First-principles data

## Hf1 O4 S4 W3 (space group Cmmm), -1.5% isotropic strain within the (001) plane
PBE results
a-axis lattice constant: 6.882 angstrom
unit-cell parameter b: 8.438 angstrom
lattice constant c: 6.190 angstrom
ρ: 8.522 g/cc
mean nearest-neighbor separation: 2.150 angstrom
minimum distance from S to its nearest neighbors: 2.359 angstrom

## TiTaNbRu3 (space group Pmm2)
PBEsol results
a-axis lattice constant: 3.049 angstrom
unit-cell parameter b: 6.095 angstrom
lattice constant c: 9.713 angstrom
ρ: 11.50 g/cc
mean nearest-neighbor separation: 2.654 angstrom
minimum distance from Nb to its nearest neighbors: 2.642 angstrom

## Ba1 Hf2 Ni2 O8 (space group R-3)
PBE+U results
a-axis lattice constant: 5.134 angstrom
lattice constant c: 25.96 angstrom

## F5 O7 V6 (space group Amm2), Amm2 ordering, 62% unlike pairs
PBEsol results
a-axis lattice constant: 8.721 angstrom
unit-cell parameter b: 6.329 angstrom
lattice constant c: 6.835 angstrom
ρ: 4.512 g/cc
mean nearest-neighbor separation: 1.922 angstrom

## Co1 O2 Zn1 (space group P3m1), spin-unpolarized
PBEsol results
a-axis lattice constant: 2.992 angstrom
lattice constant c: 5.563 angstrom
ρ: 6.019 g/cc
mean nearest-neighbor separation: 1.912 angstrom

## Au2 Br2 Cl1 Na1 (space group P3m1), P = 2 GPa
PBE results
a-axis lattice constant: 4.155 angstrom
lattice constant c: 9.296 angstrom
ρ: 7.314 g/cc
mean nearest-neighbor separation: 2.800 angstrom
minimum distance from Au to its nearest neighbors: 2.803 angstrom
maximum distance from Au to its first-shell neighbors: 2.894 angstrom

## ordered Cd<sub>0.5</sub>Zn<sub>0.5</sub>Te (space group P3m1), +1.6% isotropic strain within the (0001) plane
PBEsol results
a-axis lattice constant: 4.480 angstrom
lattice constant c: 14.47 angstrom
ρ: 5.720 g/cc
mean nearest-neighbor separation: 2.699 angstrom
minimum distance from Zn to its nearest neighbors: 2.633 angstrom
maximum distance from Zn to its first-shell neighbors: 2.702 angstrom

## calcite-type scandium borate (space group R-3c)
PBE results
a-axis lattice constant: 4.801 angstrom
lattice constant c: 15.47 angstrom
ρ: 3.347 g/cc
mean nearest-neighbor separation: 1.540 angstrom
minimum distance from B to its nearest neighbors: 1.388 angstrom
maximum distance from B to its first-shell neighbors: 1.388 angstrom
observed: a = 4.759, c = 15.321 Å (calcite type), density = 3.45 g/cm³ (calcite type)

## Ge2 Mo1 Nb1 Si2 (space group F222), uniaxial strain ε = -0.75% along [100]
r2SCAN results
a-axis lattice constant: 4.751 angstrom
unit-cell parameter b: 8.650 angstrom
lattice constant c: 8.684 angstrom
ρ: 7.264 g/cc
mean nearest-neighbor separation: 2.556 angstrom
minimum distance from Si to its nearest neighbors: 2.532 angstrom

## Li4 Mn3 O12 V3 (space group F222)
PBE+U results
a-axis lattice constant: 5.833 angstrom
unit-cell parameter b: 8.909 angstrom
lattice constant c: 17.44 angstrom

## NbWS4 (space group P-6m2), +1.6% biaxial strain in the (0001) plane
rev-vdW-DF2 results
a-axis lattice constant: 3.295 angstrom
lattice constant c: 12.18 angstrom
ρ: 5.873 g/cc
mean nearest-neighbor separation: 2.457 angstrom
minimum distance from W to its nearest neighbors: 2.443 angstrom
maximum distance from W to its first-shell neighbors: 2.443 angstrom

## V2TaTiC4 (space group P2/c)
PBE results
a-axis lattice constant: 5.240 angstrom
unit-cell parameter b: 6.074 angstrom
lattice constant c: 5.253 angstrom
ρ: 7.981 g/cc
mean nearest-neighbor separation: 2.110 angstrom
conventional-cell β: 109.5 °

## Mo1 Se1 Te1 (space group P-6m2), -2% isotropic strain within the (0001) plane
rev-vdW-DF2 results
a-axis lattice constant: 3.347 angstrom
lattice constant c: 13.68 angstrom
ρ: 7.571 g/cc
mean nearest-neighbor separation: 2.626 angstrom
minimum distance from Mo to its nearest neighbors: 2.550 angstrom
maximum distance from Mo to its first-shell neighbors: 2.703 angstrom

## ordered TiSi<sub>0.5</sub>Ge<sub>0.5</sub> (space group C2/m)
r2SCAN results
a-axis lattice constant: 4.400 angstrom
unit-cell parameter b: 3.669 angstrom
lattice constant c: 7.562 angstrom
ρ: 5.359 g/cc
mean nearest-neighbor separation: 2.610 angstrom
conventional-cell β: 94.30 °

## ThAu2Al2 (space group P4/nmm), +1.5% biaxial strain in the (110) plane
r2SCAN results
a-axis lattice constant: 4.400 angstrom
lattice constant c: 10.57 angstrom
ρ: 11.04 g/cc
mean nearest-neighbor separation: 2.709 angstrom
minimum distance from Th to its nearest neighbors: 3.302 angstrom
maximum distance from Th to its first-shell neighbors: 3.467 angstrom

## Al4 Fe4 Ti3 (space group Immm)
PBE results
a-axis lattice constant: 4.102 angstrom
unit-cell parameter b: 5.692 angstrom
lattice constant c: 13.28 angstrom

## Al1 As1 Ga1 P1 (space group Pmc2<sub>1</sub>), P = 1 GPa
PBEsol results
a-axis lattice constant: 3.906 angstrom
unit-cell parameter b: 6.761 angstrom
lattice constant c: 6.433 angstrom
ρ: 3.961 g/cc
mean nearest-neighbor separation: 2.377 angstrom
minimum distance from As to its nearest neighbors: 2.429 angstrom

## B2 Fe3 Ni1 (space group Fmm2)
PBEsol results
a-axis lattice constant: 4.164 angstrom
unit-cell parameter b: 7.036 angstrom
lattice constant c: 7.093 angstrom
ρ: 7.921 g/cc
mean nearest-neighbor separation: 2.118 angstrom
minimum distance from Fe to its nearest neighbors: 2.129 angstrom

## Ni1 Pt1 Si2 Tb1 (space group P4/nmm)
PBE results
a-axis lattice constant: 4.043 angstrom
lattice constant c: 9.733 angstrom

## MgZnO2 (space group Pmc21)
r2SCAN results
a-axis lattice constant: 3.265 angstrom
unit-cell parameter b: 5.614 angstrom
lattice constant c: 5.153 angstrom
ρ: 4.279 g/cc
mean nearest-neighbor separation: 1.965 angstrom
minimum distance from Mg to its nearest neighbors: 1.959 angstrom

## Co1 P1 W1 (space group Pnma)
PBE results
a-axis lattice constant: 5.790 angstrom
unit-cell parameter b: 3.759 angstrom
lattice constant c: 6.754 angstrom
ρ: 12.37 g/cc
mean nearest-neighbor separation: 2.256 angstrom
minimum distance from Co to its nearest neighbors: 2.192 angstrom

## ordered InAs<sub>0.25</sub>Sb<sub>0.75</sub> (space group P-4m2), P = 3 GPa
PBE results
a-axis lattice constant: 4.535 angstrom
lattice constant c: 12.68 angstrom
ρ: 5.729 g/cc
mean nearest-neighbor separation: 2.752 angstrom
minimum distance from In to its nearest neighbors: 2.676 angstrom
maximum distance from In to its first-shell neighbors: 2.799 angstrom

## GdScFe4 (space group F-43m), at 3 GPa
PBEsol results
remark: not the ground state
a-axis lattice constant: 6.938 angstrom
ρ: 8.464 g/cc
mean nearest-neighbor separation: 2.589 angstrom
minimum distance from Fe to its nearest neighbors: 2.445 angstrom
maximum distance from Fe to its first-shell neighbors: 2.461 angstrom
relative volume change: -2.083 %

## Ge1 Ni3 Pt1 Si3 (space group Pm), uniaxial strain ε = +3% along [001]
PBE results
a-axis lattice constant: 5.292 angstrom
unit-cell parameter b: 3.417 angstrom
lattice constant c: 6.001 angstrom
ρ: 8.080 g/cc
mean nearest-neighbor separation: 2.350 angstrom
minimum distance from Ge to its nearest neighbors: 2.333 angstrom